Calculated properties

| Crystal | Symmetry | Case | Theory | Remark | Result |
|---|---|---|---|---|---|
| InP (F-43m) with a substitutional silicon concentration of 1.2×10²¹ cm⁻³ (6.25% of the indium sublattice) | - | periodic neutral dopants, pristine r2SCAN+rVV10 cell | DFT (r2SCAN) | not checked against measurements | change in the Fermi level's height above the CBM on including SOC (rigid bands of the undoped host filled with as many electrons) -0.002 eV |
| surface decomposition of SiH₂CH₃* to SiHCH₃* + H* on the Si termination of tetragonal-phase WSi₂(112) | - | - | r2SCAN+rVV10//rev-vdW-DF2 | the same calculation in rev-vdW-DF2 missed its lab check; the saddle has no imaginary mode on a rigid slab | forward barrier E_a,fwd, referenced to the adsorbed reactant 0.14 eV |
| the gas-phase dissociative electron attachment e⁻ + GeOF → GeO⁻ + F | - | - | r2SCAN-D4//ωB97X-D3(BJ) | not checked against measurements | reaction threshold energy from thermochemistry at 0 K 2.46 eV |
| benzotriazole adsorbed on bare RuO2(110) | - | coverage 0.85 × 10¹⁴ cm⁻², molecular state | r2SCAN+rVV10 | the slab's magnetism is unchecked; the slab's magnetism is probably much exaggerated; at best metastable, as a reacted form is lower in r2SCAN+rVV10 | substrate deformation energy E_def,sub 0.80 eV; adsorbate deformation energy 0.08 eV; ΔE_int of the deformed adsorbate and slab -3.12 eV; nonlocal dispersion contribution to the adsorption energy -0.55 eV |
| the reaction Ru(dmbd)(CO)2* → Ru(dmbd)(CO)* + CO* on Ru(0001) | - | dmbd: 2,3-dimethylbutadiene | optB88-vdW//rev-vdW-DF2 | this method puts whole depositions too far uphill | reaction energy with each species adsorbed separately -0.12 eV |
| SiClF₃_ad → SiF₃_ad + Cl_ad on IrSi (011) (Si-terminated, axes b < a < c) | - | - | RPBE//rev-vdW-DF2 | the reactant is unbound in this method, so this means little | forward barrier E_a,fwd, referenced to the adsorbed reactant 0.89 eV |
| β-Ga₂O₃ | - | La incorporated on the Ga sublattice (La_Ga), oct. Ga site, uncharged, defect conc. 1E20/cm³ | HSE06 (partly with r2SCAN force constants) + T-matrix and Boltzmann transport | the same calculation in r2SCAN missed its lab check | avg. phonon-defect scattering rate (ΔM only, f = 1.5 THz) 0.54 ns⁻¹; avg. phonon-defect scattering rate (ΔM only, f = 2 THz) 2.6 ns⁻¹; avg. phonon-defect scattering rate (ΔM only, f = 3 THz) 32 ns⁻¹; avg. phonon-defect scattering rate (ΔM only, f = 4 THz) 42 ns⁻¹; avg. phonon-defect scattering rate (ΔM only, f = 6 THz) 20 ns⁻¹ |
| reaction Al(acac)I* → Al(acac)* + I* on Al-terminated θ-CuAl2(001) | - | acac: acetylacetonate | r2SCAN+rVV10//rev-vdW-DF2 | the same calculation in rev-vdW-DF2 missed its lab check; the surface itself rearranges | forward barrier E_a,fwd, referenced to the adsorbed reactant 0.67 eV |
| C | #227 | primary knock-on carbon atom, T = 0 K, 184 atoms, CN = 4 (C), initial velocity along [-0.04 -0.73 1], 35° off the PKA→bonded neighbor vector, impact parameter b = 0.4 Å to C 2.5 Å ahead | r2SCAN molecular dynamics | - | maximum displacement of the primary knock-on atom after a recoil of 11.9 eV 0.80 Å; maximum displacement of the primary knock-on atom after a recoil of 17.2 eV 1.08 Å; maximum displacement of the primary knock-on atom after a recoil of 20.6 eV 1.28 Å; maximum displacement of the primary knock-on atom after a recoil of 24.8 eV 1.53 Å; maximum displacement of the primary knock-on atom after a recoil of 27.1 eV 1.68 Å; maximum displacement of the primary knock-on atom after a recoil of 29.7 eV 1.91 Å |
| AlN(101̄0) with one NH₂ on each surface Al atom and one H on each surface N atom | - | surface Al atom (bonded to 4 N; 1.7 Å below the surface's top heavy atom; one of 6 alike) | r2SCAN on r2SCAN+rVV10 geometries | - | Al Bader charge (ground state) 2.41 e; Bader atomic charge q(Al) in the core-hole final state, hole charge counted 2.73 e |
| gaseous NiF(dmap) | - | name: (1-dimethylamino-2-propoxo)fluoronickel | ωB97M-V//ωB97X-D3(BJ) | spin-contaminated | O 2p contribution to the orbital from which the electron is removed in vertical ionisation 30 %; N 2p contribution to the orbital from which the electron is removed in vertical ionisation 25 %; Ni 3d contribution to the orbital from which the electron is removed in vertical ionisation 24 %; H 1s contribution to the orbital from which the electron is removed in vertical ionisation 6 %; C 2p contribution to the orbital from which the electron is removed in vertical ionisation 4 %; rms radius of the hole orbital for vertical ionization 1.8 Å |
| gaseous Si2H3 | - | name: disilenyl radical | CCSD(T)//ωB97X-D3(BJ) | - | first adiabatic ionization energy 7.46 eV; electron affinity E(optimized neutral) − E(optimized anion) 2.26 eV |
| Mo | #229 | Mn substituting for Mo at the unstable stacking fault for 1/2[111̄] slip on (112) | DFT (r2SCAN) | not checked against measurements | segregation energy at the site closest to the fault plane (negative = bound) -0.378 eV |
| a-SiCN:H (39 at.% H, Si₃₆N₂₂C₂₈H₅₄) | - | reaction Si-N + HBr → Si-Br + H-N of one molecule with one Si-N bond, averaged over 3 representative bonds | r2SCAN on r2SCAN+rVV10 geometries | barely checked against measurements; the glass is a bond-switching model; probably about 0.2 eV too low, to judge by coupled cluster on molecules; many such bonds gave no path | E_TS (vs. free gas + empty glass) 0.82 eV |
| Ta | Im-3m | F migration by the interstitial mechanism | r2SCAN+rVV10 + harmonic transition-state theory on rescaled r2SCAN geometries and vibrations | not checked against measurements | log10 of the diffusion coefficient in m²/s at 100 °C -14.2; log10 of the diffusion coefficient in m²/s at 400 °C -11.1; log10 of the diffusion coefficient in m²/s at 800 °C -9.7; diffusion activation energy Q (from the slope of the Arrhenius plot at 400 °C) 0.51 eV; log10 of the diffusion pre-exponential factor D_0 (m²/s) at 400 °C -7.3 |
| reaction 2 Ru(chd)(CO)3(g) + Si3H8(g) → Ru2Si3(s) + 2 C6H6(g) + 6 CO(g) + 6 H2(g) | - | chd: 1,3-cyclohexadiene | optB88-vdW//rev-vdW-DF2 | this method missed its lab check, putting depositions too far uphill | reaction energy (electronic) 1.65 eV; reaction free energy at 200 °C with each gas at 1 bar -5.86 eV; reaction free energy at 300 °C with each gas at 1 bar -7.23 eV; reaction free energy at 400 °C with each gas at 1 bar -8.59 eV |
| polar o-ZrO₂ with 3.12% of the cations replaced by Ba and 1.56% of the O sites left vacant as compensation | - | film orientation (111), +2% biaxial strain, Zr₃₁BaO₆₃ simulation cell, one quasi-random structure | DFT-PBEsol | not checked against measurements | ε_r^S (static, mean) 29.4; ε_zz^S (static, z along the film normal) 28.0; mean high-frequency relative permittivity 5.46; static dielectric constant along the long a axis at fixed strain 24.6; strain-clamped static dielectric constant ε_bb 31.5; static dielectric constant along the polar c axis at fixed strain 32.2 |
| rearranged form of amorphous SiO2 with F | - | one impact of a neutral 15 eV Ar atom, incident along the normal, aimed at a point 0.1 Å from the highest Si atom, on a line that passes 0.89 Å from F 0.8 Å above the top and 0.10 Å from Si 0.4 Å below the top, slab at 0 K, depths below the host's highest atom, negative above it | r2SCAN molecular dynamics | one trajectory, not a mean; a learned potential made the glass | projectile depth d(t = 89.9 fs) -1.56 Å; projectile depth d(t = 110.9 fs) -1.92 Å |
| cleavage of the Sn–O bond of the tin silicate cluster model Sn(OH)₃-OSi(OH)₃ by HF₂⁻ in water | - | extra explicit waters: 3, etchant: 1 M, path: new group binds to the metal first | LC-ωPBE-D3(BJ)/SMD//B3LYP-D4 | this method missed its lab check; includes the metal's uptake of water; the metal may hold too few waters; forms with a further bridge, which can be much lower, were left out | Gibbs free energy of association of the separated reactants into the reactant complex at 25 °C -47.4 kJ/mol; ΔG‡(TS1) vs. separated reactants (Sn–F formation, 25 °C) -10.8 kJ/mol; relative free energy ΔG of IM1 at 25 °C (bond still intact, new ligand other than water at the metal centre, separated reactants taken as zero) -75.2 kJ/mol; Gibbs energy at 25 °C of the second transition state, where the tin–fluorine bond forms, referenced to infinitely separated reactants -26.3 kJ/mol; Gibbs free energy of the second intermediate (bond intact, new non-water ligand on the metal) relative to the separated reactants at 25 °C -90.6 kJ/mol; relative free energy of TS3 (2 H transfers, 25 °C, isolated reactants = 0) -64.2 kJ/mol |
| fluorinated α-Al2O3(0001), with 5.1 terminal F and 5.1 bridging F per nm² | - | surface O atom (bonded to 3 Al; 2.4 Å below the surface's top heavy atom; one of 14 alike) | HSE06 ΔSCF on r2SCAN+rVV10 geometries | its lab check passed, but had no case like this | O 1s ionization potential (IP, relative to vacuum, aligned to one experimental line) 539.21 eV; O 1s binding energy shift relative to the substrate peak -0.30 eV |
| clean RuAl(110) | - | intact adsorbed thiophene, surface coverage 1.00 nm⁻² | r2SCAN on r2SCAN+rVV10 geometries | at best metastable, as a reacted form is lower | work function after adsorption 4.08 eV |
| amorphous In-Ga oxide (In:Ga = 3:1) | - | In atom (with a share of the trapped electrons; neighbours O at 2.11, 2.12, 2.17 and 2.19 Å; nearest metal Ga at 2.91 Å; 2.16 Å from the defect) at an O vacancy (charge 0; the missing O was bonded to 2 In and 1 Ga; nearest metals Ga at 1.6 Å, In at 2.2 Å, In at 2.6 Å, Ga at 3.0 Å and In at 3.6 Å) | LAK on r2SCAN geometries | such values missed their lab check, which had only other elements; a learned potential made the glass | C_Q (e²qQ/h) of ¹¹⁵In -147 MHz; EFG asymmetry parameter η 0.82 |
| isolated neutral Ar–V atom pair | - | lowest electronic state found, head-on collision, vs. center-of-mass energy | scalar-relativistic r2SCAN | not checked against measurements | distance of closest approach at 1000 eV 0.4759 Å; distance of closest approach at 3000 eV 0.314 Å |
| gas-phase reaction Al(hfac)3 + H2O → Al(OH)(hfac)2 + Hhfac | - | hfac: hexafluoroacetylacetonato | ωB97M-V//PBE0-D3(BJ) | not checked against measurements | heat of reaction at 298 K (ΔH, negative if exothermic) 109.0 kJ/mol; reaction Gibbs energy, Δ_rG, at T = 298 K and p = 1 bar 86 kJ/mol; reaction Gibbs energy, Δ_rG, at T = 500 K and p = 1 bar 69 kJ/mol; reaction Gibbs energy, Δ_rG, at T = 700 K and p = 1 bar 51 kJ/mol |
| isolated HfO₂(110) slab of 4 cation layers cleaved from the bulk polar orthorhombic Pmn21 phase | - | bare slab, Miller indices for a 3.4 × 5.1 × 3.8 Å cell | r2SCAN+rVV10 | not checked against measurements; the k-mesh can miss a band edge | electron affinity from the bulk CBM, averaged over both surfaces 2.90 eV |
| an O vacancy with added 2 H near the interface of amorphous HfO2 on amorphous InGaZn4O7 | - | 1.0 Å into the amorphous HfO2 from interface 1 | DFT (r2SCAN) | one site in one model; not checked against measurements | energy released on binding 2 free H atoms at constant charge 0 5.77 eV |
| wz-AlN:Ca,Ti with 16.7% Ca and 16.7% Ti as percentages of all cation sites | - | film orientation (0001), -1% biaxial strain, Al₃₂Ca₈Ti₈N₄₈ simulation cell, one quasi-random structure | DFT (LDA) | not checked against measurements | a-axis lattice constant 3.197 Å; unit-cell edge c 5.092 Å |
| V_O near the Al₂O₃/GaN(0001) interface | - | 1.1 Å into the amorphous Al2O3 from interface 1, the Ga face, (0001), of GaN against Al2O3, total charge +1, reaction: H in the O vacancy → the vacancy + H on a nearby anion | HSE06 + transition-state theory with a kT/h prefactor | one path at one site in one model; not checked against measurements | log10 of the ZPE-corrected forward rate constant in s⁻¹ at 125 °C -10.5; log10 of the ZPE-corrected forward rate constant in s⁻¹ at 400 °C -0.7; log10 of the ZPE-corrected reverse rate constant in s⁻¹ at 125 °C 6.6; log10 of the ZPE-corrected reverse rate constant in s⁻¹ at 400 °C 9.4 |
| Si(100)-(2×1) with each dimer carrying NH₂ on one atom and H on the other, NH₂ always on the same side of the row | - | reaction N-H* + MoO2Cl2 → N-MoO2Cl* + HCl (first ligand exchange), 1.18 nm² supercell | HSE06-D3(BJ)//r2SCAN+rVV10 with a ωB97M-V cluster correction | r2SCAN+rVV10 missed its lab check on barriers | surface reaction barrier from the adsorbed reactant, E_act 0.64 eV; E_TS relative to separated reactants -0.71 eV; reverse barrier height with respect to an intermediate 0.49 eV; overall reaction barrier, maximum energy rise from any state to a subsequent state, including product desorption 1.16 eV |
| clean Ir(111) | - | reaction MoOCl4 → MoOCl3* + Cl*, surface cell area 1.02 nm² | r2SCAN+rVV10 | this method missed its lab check on barriers; a lower, reacted state exists; other bonds change too; the adsorbed molecule has a nearly broken bond | E_TS − E_IS, with the adsorbed state as initial state (IS) 0.17 eV |
| P21/c-phase HfO₂ doped with yttrium (6.25% of cations), with oxygen vacancies on 1.56% of oxygen sites for charge compensation and on another 1.56% without compensation | - | fully relaxed Hf₃₀Y₂O₆₂ supercell, one special quasi-random structure | hybrid DFT (HSE06) | not checked against measurements | ε_r^S (static, mean) 17.0; mean high-frequency relative permittivity 4.36; lowest principal low-frequency permittivity at constant strain, electronic plus ionic 14.5; ε_2^S (static, ε_1^S ≤ ε_2^S ≤ ε_3^S, principal values) 17.5; ε_max^S (static, largest principal value) 18.9 |
| gaseous IrCl3⁻ | - | anion of: iridium trichloride | ωB97M-V//ωB97X-D3(BJ) | a ground state's spin is unsure | spin multiplicity of the lowest electronic state 2 |